We ran rev-vdW-DF2 on NaI [Fm-3m] and found that its TO phonon at Γ is 118 cm⁻¹. Measurements on NaI (Fm-3m) find a zone-centre TO phonon of 116 cm⁻¹ (NaCl type, infrared absorption). When perovskite KMgF3 [Pm-3m] is calculated with PBE0 (remark: the highest polar mode's), the TO phonon at Γ is 445 cm⁻¹. We ran PBE+D3 on monazite-type lanthanum vanadate (remark: the highest polar mode's) and found that its TO phonon at Γ is 862 cm⁻¹. When B1 lanthanum monosulfide is calculated with PBEsol, harmonic, on the crystal relaxed again in that, the TO phonon at Γ is 268 cm⁻¹. We ran PBE+D3 on wittichenite BiCu3S3 (remark: it relaxed far from the starting structure; the highest polar mode's) and found that its TO phonon at Γ is 355 cm⁻¹. When gadolinium orthoferrite [Pnma, no. 62] is calculated with HSE06+D3 (remark: the highest polar mode's), the TO phonon at Γ is 562 cm⁻¹. We ran r2SCAN on pyrope (Mg3Al2Si3O12) (remark: the highest polar mode's) and found that its TO phonon at Γ is 979 cm⁻¹. When O3-lithium cobalt oxide is calculated with HSE06 (remark: the highest polar mode's), the TO phonon at Γ is 632 cm⁻¹.